Calculated properties

We ran r²SCAN on B at the Si position paired with As at the Si position in quartz (SiO₂) in P3₂21, No. 154 (remark: the host may rearrange around As_Si–B_Si(-2)) and found that its metastable (2-/1-) thermodynamic transition level above the valence band edge is 4.43 eV. When Sn at the Zn position paired with F at the O position in zincite (ZnO) is calculated with r²SCAN, the metastable (2+/3+) thermodynamic transition level above the valence band edge is 0.83 eV and the metastable (1+/2+) thermodynamic transition level above the valence band edge is 0.11 eV.